Calculated properties

compound; case; functional; remark; smallest distance between an nickel atom and any copper atom [Å]; QTAIM (Bader) atomic charge of the Ni solute [e]; segregation-induced normal expansion of the grain boundary, relative to the undecorated boundary [Å]
Ni at the Σ3 (112)[1-10] symmetric tilt grain boundary in fcc Cu; substituting for Cu, 3.19 solute atoms per nm²; DFT-r2SCAN; the solute's site lies off the boundary plane; 2.40; -0.11; -0.02